CsRb2KAu2Bi2 (Pm); r2SCAN meta-GGA (remark: doubtful); hole eff. mass (directional harmonic avg.): 1.763 m_0
Fr2ZnH4 (francium zinc hydride) (I4/mmm, tetragonal); DFT (PBEsol); hole eff. mass (directional harmonic avg.): 0.858 m_0; Voigt–Reuss–Hill shear modulus: 13.12 GPa; polycrystalline Young's modulus (Hill): 31.11 GPa; single-crystal elastic constant C11: 37.19 GPa; single-crystal elastic constant C12: 11.26 GPa